Computed values

Q: What does r2SCAN give for V_O with added S near the a-Al2O3/a-InGaZnO4 interface (distance from interface 1 into the amorphous Al2O3: 2.0 Å) (remark: one site in one model; a lower structure may be missing; not checked against measurements)?
A: The energy released on binding a free S atom, with the defect in charge state +2 both before and after is 2.71 eV, the detachment energy of sulfur as a free atom when the Fermi level lies at the valence band edge of amorphous InGaZnO4 is 2.71 eV, the E_bind of S (isolated-atom reference, positive = stable against loss of the atom), E_F at mid-gap of amorphous InGaZnO4 is 2.71 eV and the binding energy with respect to atomic S (positive = exothermic binding) at E_F = E_C of amorphous InGaZnO4 is 3.36 eV.

Q: What does HSE06 give for V_O with added S near the a-Al2O3/a-InGa3Zn2O8 interface (distance from interface 1 into the amorphous Al2O3: 0.7 Å) (remark: one site in one model; includes a wider rearrangement of the stack; not checked against measurements)?
A: The energy released on binding a free S atom, with the defect in charge state +1 both before and after is 3.12 eV.

Task: estimate the HISS result for the oxygen vacancy after S addition in the near-interface region of Al2O3 (amorphous) on In2O3(001) (bixbyite) (site in bixbyite In2O3, depth 0.0 Å, origin at interface 1) (remark: one site in one model; not checked against measurements).
Answer: energy released on binding a free S atom, with the defect in charge state 0 both before and after 5.20 eV, binding energy E_B of S (free-atom reference, ε_F = E_VBM of cubic bixbyite In2O3, positive for exothermic binding) -0.63 eV, S binding energy relative to the gas-phase atom (positive when bound, E_F midway between the VBM and CBM of bixbyite In2O3) 2.92 eV and sulfur binding energy referenced to the isolated atom in the n-type limit (Fermi energy at the CBM of bixbyite In2O3, positive if favorable) 5.20 eV

Q: What does HSE06 give for a Si dangling bond (backed by three Si, a centre of the Pb family) with added S near the interface of Si(001) surface covered with Si4O5N2 (at a depth of 0.9 Å in the Si from interface 1) (remark: one site in one model; the site was built around H, so may be tight; a lower structure may be missing; the passivant also bonds to other atoms; includes a wider rearrangement of the stack; not checked against measurements)?
A: The energy released on binding a free S atom, with the defect in charge state +1 both before and after is 4.21 eV, the binding energy relative to an isolated S atom with the Fermi level at the Si valence band maximum (positive = bound) is 4.05 eV and the binding energy relative to an isolated S atom with the Fermi level at Si midgap (positive = bound) is 3.49 eV.

Task: estimate the HSE06 result for an N vacancy with added S near the Si3N4/Si(001) interface (at a depth of 0.1 Å in the Si from interface 1) (remark: one site in one model; not checked against measurements).
Answer: energy released on binding a free S atom, with the defect in charge state +1 both before and after 6.19 eV, energy released on binding a free S atom, with the defect in charge state 0 both before and after 5.28 eV, energy released on binding a free S atom, with the defect in charge state -1 both before and after 4.75 eV, binding energy relative to an isolated S atom with the Fermi level at the Si valence band maximum (positive = bound) 6.19 eV, binding energy relative to an isolated S atom with the Fermi level at Si midgap (positive = bound) 5.98 eV and E_b vs. free S atom (E_F = E_C of Si, positive if bound) 5.09 eV

Task: estimate the HSE06 result for V_O with added S near the a-SiO2/a-InGaZnO4 interface (distance from interface 1 into the amorphous InGaZnO4: 1.3 Å) (remark: one site in one model; a lower structure may be missing; not checked against measurements).
Answer: binding energy with respect to atomic S (positive = exothermic binding) at E_F = E_C of amorphous InGaZnO4 3.83 eV